DFT results

r2SCAN+rVV10 predicts that C₆H₄ClN₃ in No. 43 has a field gradient Vzz (Cl) of 56.8 ×10²¹ V/m², a field gradient's asymmetry (Cl) of 0.01, a quadrupole coupling size (Cl) of 112 MHz and a highest NQR line (Cl) of 56.1 MHz.

r2SCAN+rVV10 predicts that Br6 In1 Mg1 Na1 in No. 163 has a field gradient Vzz (Br) of -21.5 ×10²¹ V/m², a field gradient's asymmetry (Br) of 0.99, a quadrupole coupling size (Br) of 160 MHz and a highest NQR line (Br) of 92.3 MHz.

r2SCAN gives Al11 Ba1 Rh1 in No. 12 a field gradient Vzz (Ba) of -2.33 ×10²¹ V/m², a field gradient's asymmetry (Ba) of 0.28, a quadrupole coupling size (Ba) of 13.3 MHz, a highest NQR line (Ba) of 6.73 MHz, a field gradient Vzz (Rh) of -1.43 ×10²¹ V/m² and a field gradient's asymmetry (Rh) of 0.36.

r2SCAN predicts that Ba2 In1 Ni4 Sn1 in No. 164 has a field gradient Vzz (Ba) of -14.7 ×10²¹ V/m², a field gradient's asymmetry (Ba) of 0.00, a quadrupole coupling size (Ba) of 83.8 MHz, a highest NQR line (Ba) of 41.9 MHz, a field gradient Vzz (In) of 24.4 ×10²¹ V/m² and a field gradient's asymmetry (In) of 0.00.

r2SCAN gives TiCo3B2 in P6/mmm a field gradient Vzz (Ti) of -2.27 ×10²¹ V/m², a field gradient's asymmetry (Ti) of 0.00, a quadrupole coupling size (Ti) of 13.6 MHz, a highest NQR line (Ti) of 2.91 MHz, a field gradient Vzz (Co) of 3.66 ×10²¹ V/m² and a field gradient's asymmetry (Co) of 0.04.

r2SCAN gives Sc2VInC in P4/mmm a field gradient Vzz (Sc) of -7.90 ×10²¹ V/m², a field gradient's asymmetry (Sc) of 0.18, a quadrupole coupling size (Sc) of 42.0 MHz, a highest NQR line (Sc) of 8.98 MHz, a field gradient Vzz (V) of -13.4 ×10²¹ V/m² and a field gradient's asymmetry (V) of 0.00.

r2SCAN predicts that Ag6 F12 Se1 in No. 148 has a field gradient Vzz (Ag) of 2.30 ×10²¹ V/m², a field gradient's asymmetry (Ag) of 0.73, a field gradient Vzz (Se) of 0.51 ×10²¹ V/m² and a field gradient's asymmetry (Se) of 0.00.

r2SCAN+U gives O5 P1 Sr1 V1 in No. 15 a field gradient Vzz (Sr) of 9.39 ×10²¹ V/m², a field gradient's asymmetry (Sr) of 0.73, a quadrupole coupling size (Sr) of 69.3 MHz, a highest NQR line (Sr) of 11.0 MHz, a field gradient Vzz (V) of -13.1 ×10²¹ V/m² and a field gradient's asymmetry (V) of 0.74.

r2SCAN predicts that Al1 Ga1 Hg1 S4 in No. 82 has a field gradient Vzz (Ga) of 0.94 ×10²¹ V/m², a field gradient's asymmetry (Ga) of 0.00, a quadrupole coupling size (Ga) of 3.87 MHz, a highest NQR line (Ga) of 1.93 MHz, a field gradient Vzz (Al) of -0.43 ×10²¹ V/m² and a field gradient's asymmetry (Al) of 0.00.

r2SCAN+U predicts that Mn1 O6 Tb2 Zn1 in No. 14 has a field gradient Vzz (Zn) of -1.70 ×10²¹ V/m², a field gradient's asymmetry (Zn) of 0.80, a quadrupole coupling size (Zn) of 5.02 MHz, a highest NQR line (Zn) of 1.37 MHz, a field gradient Vzz (Mn) of 1.35 ×10²¹ V/m² and a field gradient's asymmetry (Mn) of 0.25.

r2SCAN predicts that La3 N3 Ni2 P2 in No. 139 has a field gradient Vzz (Ni) of -0.94 ×10²¹ V/m², a field gradient's asymmetry (Ni) of 0.00, a quadrupole coupling size (Ni) of 3.67 MHz, a highest NQR line (Ni) of 1.83 MHz, a field gradient Vzz (P) of 3.50 ×10²¹ V/m² and a field gradient's asymmetry (P) of 0.00.

r2SCAN+U predicts that scheelite-type UGeO₄ has a field gradient Vzz (Ge) of 5.92 ×10²¹ V/m², a field gradient's asymmetry (Ge) of 0.09, a quadrupole coupling size (Ge) of 28.1 MHz, a highest NQR line (Ge) of 4.67 MHz, a field gradient Vzz (O) of 9.49 ×10²¹ V/m² and a field gradient's asymmetry (O) of 0.38.